Crystal, Symmetry, Functional, Result
MgAu2Al, P4/mmm, r2SCAN meta-GGA, Vzz(Mg) -0.42 ×10²¹ V/m²; Mg-site field-gradient asymmetry parameter 0.00; modulus of the magnesium nuclear quadrupole coupling e²Qq/h 2.03 MHz; highest Mg NQR frequency 0.610 MHz; Vzz(Al) 0.90 ×10²¹ V/m²; Al-site field-gradient asymmetry parameter 0.00
AgBr4HgTl, P2_1/m, r²SCAN+rVV10, Vzz(Tl) -6.85 ×10²¹ V/m²; Tl-site field-gradient asymmetry parameter 0.65; Vzz(Ag) -7.24 ×10²¹ V/m²; Ag-site field-gradient asymmetry parameter 0.36
Ca2Ga4MgPd3, P-4m2, r2SCAN meta-GGA, "abs. cross section per particle volume (small sphere in water, 400–700 nm) 37 μm²/μm³; abs. cross section per particle volume (small sphere in water, 700–1350 nm) 2.9 μm²/μm³"
Cl6Hg2RbTl, C2/c, r²SCAN+rVV10, formation energy relative to the convex hull 57 meV per atom; atomisation energy per atom 2.44 eV per atom; mass density 5.11 g/cm³; ΔEf with SOC -1.170 eV per atom
In2RuY3, Cmmm, r2SCAN meta-GGA, reflectance at a wavelength of 450 nm 52 %; reflectance at a wavelength of 550 nm 49 %; reflectance at a wavelength of 633 nm 50 %; reflectance at a wavelength of 650 nm 50 %
CrIn2O8Pu, Cmmm, r2SCAN meta-GGA, density of states effective mass for electrons 2.4 m₀; effective density of states in the conduction band at 300 K 9.3e+19 per cm³; E(next same-spin CB) − E(lowest CB) 0.12 eV; energy separation to the opposite-spin conduction band minimum 0.93 eV; hole effective mass mp* 2.7 m₀; valence-band density-of-states effective mass 1.8 m₀
Co3Ge4Y2Zn, P-4m2, r2SCAN meta-GGA, mean Y Bader volume 15.1 Å3; mean Co Bader volume 14.7 Å3; mean Zn Bader volume 14.7 Å3; mean Ge Bader volume 18.4 Å3
Ag2GeBr4, Fdd2, r²SCAN+rVV10, volume 26.9 A^3/atom